Simulation summary

crystal  case  functional  isotropic ¹⁷O hyperfine constant A_iso [MHz]  uniaxial hyperfine constant b of the oxygen-17 nucleus (A∥ = a + 2b) [MHz]  ¹⁷O CQ [MHz]  Voronoi atomic spin population ρ [electrons]
m-HfO2  Mg–Sc complex (Mg_Hf–Sc_Hf), charge 0, spin 1/2, about C1 symmetry, nucleus: O with 2 Hf at 2.01 to 2.09 Å and 1 Sc at 2.10 Å, 2.56 Å from the atom with the most spin  PBEsol on HSE06 geometries  -9.88  -13.4  0.96  0.085
m-ZrO2  Ru atom occupying a Zr lattice site (Ru_Zr), charge 0, spin 1, about C1 symmetry, nucleus: O with 3 Zr at 2.07 to 2.15 Å, 2.8 Å from the atom with the most spin  DD-PBE0 on HSE06 geometries  -5.55  -2.23  1.71  0.026